Simulation summary

Within r2SCAN+rVV10, the reaction CoCp2 → C10H9Co* + H* (by C-H scission; CoCp2 = bis(cyclopentadienyl)cobalt) at a full inhibitor layer of acetylacetone (enol) (bound by Hacac → C5H7O2* + ½ H2; 2.7 per nm²) on Co(0001) (clean surface) (lateral cell area: 1.47 nm²) (remark: not checked against measurements; the inhibitors move aside, over an unknown barrier) is found to have an ETS − E(separated reactants) of 2.26 eV, an Ea from the adsorbed state of 2.89 eV and a ΔETS = ETS(with inhibitor) − ETS(without inhibitor), best site on each surface of 3.26 eV.
Within r2SCAN+rVV10, the reaction O-H* + Hf(NMe2)4 → O-Hf(NMe2)3* + HNMe2 (Hf(NMe2)4 = tetrakis(dimethylamido)hafnium) at a full inhibitor layer of trimethoxy(propyl)silane (bound by Si(nPr)(OMe)3 + H* → SiC5H13O2* + CH4O; 2.3 per nm²) on hydroxylated monoclinic ZrO2(-111), with 4.5 bridging OH per nm² (1.33 nm² cell) (remark: not checked against measurements; from a constrained structure, not a true saddle) is found to have an ETS − E(separated reactants) of 3.01 eV, an Ea from the adsorbed state of 3.68 eV and a ΔETS = ETS(with inhibitor) − ETS(without inhibitor), best site on each surface of 5.49 eV.
Within rev-vdW-DF2 on r2SCAN+rVV10 geometries, the reaction Si-CH3 + HCl → Si-Cl + CH4 of one molecule with one Si-CH3 bond in low-k organosilicate glass (SiCOH) with a 1:3 CH3:Si ratio (Si30C10O55H30 supercell) (attack at the Si of one SiO3C1 unit, 1.83 Å bond taken as typical, leaving C attached to 3 H and 1 Si at 109°, 111° and 112° to this bond) (remark: barely checked against measurements; the glass is a bond-switching model; probably about 0.2 eV too low, to judge by coupled cluster on molecules) is found to have an E(TS) − E(free molecule) − E(empty glass) of 1.73 eV and an activation energy Ea from the lowest-energy pre-reaction state at the bond of 1.90 eV.
Within r2SCAN+rVV10, the reaction Hf(NMe2)4 → Hf(NMe2)3* + NMe2* (Hf(NMe2)4 = tetrakis(dimethylamido)hafnium) at a full inhibitor layer of 1,3-diisopropylimidazol-2-ylidene (bound by IiPr → C9H15N2* + ½ H2; 1.3 per nm²) on W(110) (clean surface) (lateral cell area: 1.48 nm²) (remark: not checked against measurements; from a constrained structure, not a true saddle; the top may be a constrained point on the way into the layer) is found to have an ETS − E(separated reactants) of -0.57 eV, an Ea from the adsorbed state of 0.54 eV and a ΔETS = ETS(with inhibitor) − ETS(without inhibitor), best site on each surface of 3.01 eV.
The reaction O-H* + HfCp2Cl2 → O-Hf(C5H5)2Cl* + HCl (HfCp2Cl2 = dichlorobis(cyclopentadienyl)hafnium) at a full inhibitor layer of bis(dimethylamino)dimethylsilane (bound by SiMe2(NMe2)2 + H* → SiC4H12N* + C2H7N; 2.1 per nm²), less one molecule per cell, on amorphous SiO2 with 4.1 OH/nm² (lateral cell area: 1.45 nm²) was studied in optB88-vdW//r2SCAN+rVV10 (remark: not checked against measurements; one patch of a glass that a learned potential made; the reference layer relaxed to a lower form; the slab has a lower form), where its ETS − E(separated reactants) equals 0.08 eV, its Ea from the adsorbed state equals 1.20 eV, its ΔETS = ETS(with inhibitor) − ETS(without inhibitor), best site on each surface equals 0.61 eV, its energy of the adsorbed products relative to the separated reactants equals -0.43 eV and its energy of the separated products relative to the separated reactants equals -0.20 eV.
Within optB88-vdW//r2SCAN+rVV10, the reaction HfCl4 → HfCl3* + Cl* at a full inhibitor layer of (dimethylamino)trimethylsilane (bound by SiMe3(NMe2) + H* → SiC3H9* + C2H7N; 2.8 per nm²) on Cu2O(100) surface bearing 5.6 bridging OH groups per nm², representing the native oxide of copper (lateral cell area: 1.43 nm²) (remark: not checked against measurements) is found to have an ETS − E(separated reactants) of 0.82 eV, an Ea from the adsorbed state of 1.31 eV and a ΔETS = ETS(with inhibitor) − ETS(without inhibitor), best site on each surface of 1.80 eV.
The reaction RuO4 → RuO4* (in which the surface's Si-N bond parts) at a full inhibitor layer of trichloro(propyl)silane (bound by Si(nPr)Cl3 + H* → SiC3H7Cl2* + HCl; 2.6 per nm²), less one molecule per cell, on non-crystalline Si3N4 with 4.3 surface NH2 and 4.3 surface NH per square nanometer (lateral cell area: 1.16 nm²) was studied in HSE06-D3(BJ)//r2SCAN+rVV10 (remark: not checked against measurements; a structure isn't fully relaxed; from a constrained structure, not a true saddle; its edge-sharing tetrahedra may be unusually reactive; its electronic state is in doubt; one patch of a glass that a learned potential made; the slab has a lower form), where its ETS − E(separated reactants) equals 3.21 eV, its Ea from the adsorbed state equals 3.70 eV and its ΔETS = ETS(with inhibitor) − ETS(without inhibitor), best site on each surface equals 2.65 eV.
The reaction [C2H3O2]* + HfCl4 → Cl* + [C2H3O2]HfCl3 at a full inhibitor layer of acetic acid (bound by AcOH + OH* → C2H3O2* + H2O; 3.4 per nm²), less one molecule per cell, on amorphous WO3 with 4.1 OH/nm² (model of the native oxide on W) (lateral cell area: 1.46 nm²) was studied in HSE06-D3(BJ)//r2SCAN+rVV10 (remark: not checked against measurements; from a constrained structure, not a true saddle; one patch of a glass that a learned potential made), where its ETS − E(separated reactants) equals -0.08 eV.
The reaction MoO2Cl2 → MoO2Cl* + Cl* at a full inhibitor layer of acetic acid (bound by AcOH → C2H3O* + O* + ½ H2; 3.9 per nm²), less one molecule per cell, on Mo(110) (clean surface) (lateral cell area: 1.54 nm²) was studied in rev-vdW-DF2//r2SCAN+rVV10 (remark: not checked against measurements), where its ETS − E(separated reactants) equals -1.82 eV, its Ea from the adsorbed state equals 0.43 eV and its energy of the adsorbed products relative to the separated reactants equals -2.83 eV.
The reaction Hf(NMe2)4 → Hf(NMe2)3* + NMe2* (Hf(NMe2)4 = tetrakis(dimethylamido)hafnium) at a full inhibitor layer of 1,3-dimethylimidazol-2-ylidene (bound by IMe → C5H7N2* + ½ H2; 3.4 per nm²), less one molecule per cell, on Cu(111) (clean surface) (lateral cell area: 1.48 nm²) was studied in r2SCAN+rVV10 (remark: not checked against measurements; the inhibitors move aside, over an unknown barrier), where its ETS − E(separated reactants) equals 1.55 eV, its Ea from the adsorbed state equals 2.63 eV and its energy of the adsorbed products relative to the separated reactants equals 1.29 eV.
Within r2SCAN+rVV10, the reaction [CH3O]* + Ru(EtCp)(dmpd) → dmpd* + [CH3O]Ru(EtCp) (Ru(EtCp)(dmpd) = (2,4-dimethylpentadienyl)(ethylcyclopentadienyl)ruthenium) at a full inhibitor layer of trimethoxy(propyl)silane (bound by Si(nPr)(OMe)3 → SiC5H13O2* + CH3O*; 1.7 per nm²), less one molecule per cell, on bare TiN(100) (1.78 nm² cell) (remark: not checked against measurements; from a constrained structure, not a true saddle; its electronic state is in doubt) is found to have an ETS − E(separated reactants) of 1.24 eV and an Ea from the adsorbed state of 2.31 eV.
Within r2SCAN+rVV10, the reaction As-As + H2O → As-OH + H-As of one molecule with one As-As bond in amorphous-phase As2Se3 (at one 2.57 Å bond picked as typical, with the attacked As bonded to 2 Se and 1 As, and the leaving As to 2 Se and 1 As at angles of 96° and 97° to the bond) (remark: barely checked against measurements; a learned potential made the glass; probably about 0.2 eV too low, to judge by coupled cluster on molecules; the highest of 2 saddles; a higher saddle may lie on the way) is found to have an E(TS) − E(free molecule) − E(empty glass) of 1.96 eV and an activation energy Ea from the lowest-energy pre-reaction state at the bond of 2.21 eV.
Within HSE06-D3(BJ)//r2SCAN+rVV10, the reaction O-H* + Hf(MeCp)2Me(OMe) → O-Hf(MeCp)2Me* + MeOH (Hf(MeCp)2Me(OMe) = methoxo(methyl)bis(methylcyclopentadienyl)hafnium) at a full inhibitor layer of aniline (bound by aniline + OH* → C6H6N* + H2O; 4.2 per nm²), less one molecule per cell, on amorphous HfO2 with 6.7 OH/nm² (lateral cell area: 1.19 nm²) (remark: not checked against measurements; a surface atom is drawn up, over an unknown barrier; an unconfirmed saddle; one patch of a glass that a learned potential made) is found to have an ETS − E(separated reactants) of 1.29 eV, an Ea from the adsorbed state of 2.29 eV and a ΔETS = ETS(with inhibitor) − ETS(without inhibitor), best site on each surface of 2.14 eV.
The reaction Hf-O + NH3 → Hf-NH2 + H-O of one molecule with one Hf-O bond in amorphous-phase HfSiO4 (on average for 3 bonds taken as representative) was studied in PBE0-D3(BJ) on r2SCAN+rVV10 geometries (remark: barely checked against measurements; a learned potential made the glass; probably about 0.2 eV too low, to judge by coupled cluster on molecules; the search is unsure in glasses with a metal; at some sites the attacked bond doesn't fully break), where its E(TS) − E(free molecule) − E(empty glass) equals 1.38 eV.
The reaction Si-O + HBr → Si-Br + H-O of one molecule with one Si-O bond in amorphous-phase Si2N2O (lowest identified by screening such bonds) was studied in r2SCAN on r2SCAN+rVV10 geometries (remark: barely checked against measurements; a learned potential made the glass; probably about 0.2 eV too low, to judge by coupled cluster on molecules; the attacked bond doesn't fully break), where its E(TS) − E(free molecule) − E(empty glass) equals 0.91 eV.
Within HSE06-D3(BJ)//r2SCAN+rVV10, the reaction [C4H9S]* + MoCl5 → Cl* + [C4H9S]MoCl4 at a full inhibitor layer of butanethiol (bound by BuSH + OH* → C4H9S* + H2O; 4.1 per nm²), less one molecule per cell, on amorphous MoO3 with 4.1 OH per nm² (a model of molybdenum's native oxide) (1.46 nm² cell) (remark: not checked against measurements; one patch of a glass that a learned potential made) is found to have an ETS − E(separated reactants) of -0.34 eV and an Ea from the adsorbed state of 0.78 eV.
Within optB88-vdW//r2SCAN+rVV10, the reaction O-H* + Ru(tmm)(CO)3 → O-Ru(CO)3(tmm·H)* (Ru(tmm)(CO)3 = tricarbonyl(trimethylenemethane)ruthenium) at a full inhibitor layer of acetylacetone (enol) (bound by Hacac + OH* → C5H7O2* + H2O; 2.0 per nm²), less one molecule per cell, on amorphous TiO2 with 4.1 OH/nm² (lateral cell area: 1.46 nm²) (remark: not checked against measurements; one patch of a glass that a learned potential made) is found to have an ETS − E(separated reactants) of 0.15 eV, an Ea from the adsorbed state of 1.11 eV, a ΔETS = ETS(with inhibitor) − ETS(without inhibitor), best site on each surface of 0.05 eV and an energy of the adsorbed products relative to the separated reactants of -0.75 eV.
Within rev-vdW-DF2 on r2SCAN+rVV10 geometries, the reaction Si-N + H2 → Si-H + H-N of one molecule with one Si-N bond in amorphous hydrogenated silicon carbonitride (a-SiCN:H) containing 39 at.% hydrogen (Si36N22C28H54 model) (attack at Si bearing 3 N and 1 C, one 1.78 Å bond chosen as representative, leaving N attached to 3 Si with its other bonds 120° and 125° from it) (remark: barely checked against measurements; the glass is a bond-switching model; other bonds change too; probably about 0.2 eV too low, to judge by coupled cluster on molecules; the highest of 3 saddles; a higher saddle may lie on the way) is found to have an E(TS) − E(free molecule) − E(empty glass) of 2.22 eV and an activation energy Ea from the lowest-energy pre-reaction state at the bond of 2.29 eV.
Within r2SCAN+rVV10, the reaction [C2H5O]* + Mo(PhEt)2 → [C2H5O]Mo(PhEt)* + PhEt (Mo(PhEt)2 = bis(ethylbenzene)molybdenum) at a full inhibitor layer of ethanol (bound by EtOH + OH* → C2H5O* + H2O; 5.4 per nm²) on amorphous Al2O3 with 7.2 OH/nm² (lateral cell area: 1.11 nm²) (remark: not checked against measurements; an unconfirmed saddle; one patch of a glass that a learned potential made; the slab has a lower form) is found to have an ETS − E(separated reactants) of 2.03 eV.
Within r2SCAN on r2SCAN+rVV10 geometries, the reaction Si-CH3 + H2O → Si-OH + CH4 of one molecule with one Si-CH3 bond in porous organosilicate glass (SiCOH) with a CH3:Si ratio of 2:3 (Si27C18O45H54 model) (for one 1.84 Å Si–C bond selected for low product energy, attacked Si coordinated by 3 O and 1 C, leaving C by 3 H and 1 Si, at 110°, 111° and 111° to the breaking bond) (remark: barely checked against measurements; the glass is a bond-switching model; probably about 0.2 eV too low, to judge by coupled cluster on molecules) is found to have an E(TS) − E(free molecule) − E(empty glass) of 1.90 eV and an activation energy Ea from the lowest-energy pre-reaction state at the bond of 2.01 eV.
The etch step (*Ge)3Ge(OH) + HF(g) → (*Ge)2GeF(OH) + *GeH (HF breaking the Ge-Ge back bond) on (111)-oriented germanium in which every top surface atom carries one H atom (periodic slab with a lateral area of 1.25 nm²) was studied in rev-vdW-DF2//r2SCAN+rVV10 (remark: r2SCAN+rVV10 missed its lab check on barriers; a structure isn't fully relaxed), where its relative TS energy (separated reactants = 0) equals 1.53 eV.
Within rev-vdW-DF2//r2SCAN+rVV10, the reaction HfCp(NMe2)3 → C11H22HfN3* + H* (by C-H scission; HfCp(NMe2)3 = (cyclopentadienyl)tris(dimethylamido)hafnium) at a full inhibitor layer of N,N-dimethylaniline (bound by PhNMe2 → C8H10N* + ½ H2; 1.9 per nm²) on Ru(0001) (clean surface) (lateral cell area: 1.57 nm²) (remark: not checked against measurements) is found to have an ETS − E(separated reactants) of 0.77 eV, an Ea from the adsorbed state of 1.44 eV and a ΔETS = ETS(with inhibitor) − ETS(without inhibitor), best site on each surface of 3.10 eV.
The reaction Hf(NMe2)4 → C8H23HfN4* + H* (by C-H scission; Hf(NMe2)4 = tetrakis(dimethylamido)hafnium) on disordered RuO2 layer on Ru(0001), with 3.8 OH per nm² (a model of ruthenium's native oxide) (1.57 nm² cell) was studied in rev-vdW-DF2//r2SCAN+rVV10 (remark: r2SCAN+rVV10 missed its lab check on barriers; its electronic state is in doubt; one patch of a glass that a learned potential made), where its ETS − E(separated reactants) equals -2.04 eV.
The reaction B-N + HF → B-F + H-N of one molecule with one B-N bond in sp²-bonded amorphous phase of BN (attack at the B of one BN3 unit, 1.46 Å bond taken as typical, leaving N shared by 3 B at 121° and 129° to this bond) was studied in r2SCAN on r2SCAN+rVV10 geometries (remark: barely checked against measurements; the glass is a bond-switching model; probably about 0.2 eV too low, to judge by coupled cluster on molecules), where its E(TS) − E(free molecule) − E(empty glass) equals 0.78 eV and its activation energy Ea from the lowest-energy pre-reaction state at the bond equals 1.17 eV.